The Lu_In defect (site 1 of 2) in c-In₂O₃ (substitution level 1/16) was studied in LDA (remark: doubtful: it includes the strain energy of another functional's geometry), where its substitution energy equals -4.60 eV.

the AgCuScY(110) surface (space group P4mm) (film thickness 11.9 Å) was studied in LDA, where its calculated E_gap equals 0.00 eV.

the CuGaMn(10-10) surface (space group P-62m) (film thickness 8.1 Å) was studied in r2SCAN, where its E_vac − EF equals 4.42 eV.

Nb₃SeTe₇W (space group Cm) was studied in HSE06, where its electronic density of states near the Fermi level (within about 0.4 eV) equals 0.511 states/eV per atom.

Within PBEsol, the CdHgTe₄Zn₂(010) surface (space group Cm) (film thickness 4.4 Å) is found to have a surface energy σ of 0.20 J/m2.

Within r2SCAN, the P_O defect in NOZr₆ (space group P-31c) (substitution level 1/4) is found to have a substitution energy of 3.69 eV.

NiSi₂TiV₂ (space group R-3m) was studied in optB88-vdW, where its electronic density of states near the Fermi level (within about 0.4 eV) equals 1.108 states/eV per atom.

Within optPBE-vdW, Hf2PtSi3 (space group Fmmm) is found to have a formation energy of -0.59 eV/atom.

Within PBEsol, CuIrSrZn (space group R3m) is found to have a formation energy of -0.16 eV/atom.

The (001) surface of PtS2 (space group Fd-3m) (10.0 Å film) was studied in LDA (remark: doubtful: it includes the strain energy of another functional's geometry), where its surface energy σ equals 0.98 J/m2.

The Au_Mg defect in H₆IrMgNa (space group F-43m) (substitution level 1/4) was studied in r2SCAN+rVV10, where its total magnetic moment per cell equals 1 μ_B and its highest spin magnetic moment among all atomic sites equals 0.293 μ_B.

Br₆In₂KSc (space group R3) was studied in HSE06, where its calculated max. energy gap near EF equals 3.590 eV and its calculated E_gap (HOMO-LUMO) equals 3.590 eV.

Within TM, F₁₈Ga₃Nb₂V (space group P-1) (remark: doubtful: it includes the strain energy of another functional's geometry) is found to have a formation energy of -2.65 eV/atom.

The Nb_Si defect in beta-O₄SiSr₂ (space group P2₁/c) (substitution level 1/4) was studied in HSE06, where its calculated max. energy gap near EF equals 3.286 eV, its calculated E_gap (HOMO-LUMO) equals 1.928 eV and its total magnetic moment per cell equals 1 μ_B.

Within HSE12s, the Mg_Ni defect in δ-Al₃Ni₂ (space group P-3m1) (substitution level 1/12) is found to have an electronic density of states near the Fermi level (within about 0.4 eV) of 0.210 states/eV per atom.

The Fe_Ti defect in B2 RuTi (space group Pm-3m) (substitution level 1/16) was studied in r2SCAN+rVV10, where its electronic density of states near the Fermi level (within about 0.4 eV) equals 0.264 states/eV per atom, its spin polarisation of the electronic states near the Fermi level equals 3.70 %, its total magnetic moment per cell equals 4.533 μ_B and its highest spin magnetic moment among all atomic sites equals 3.512 μ_B.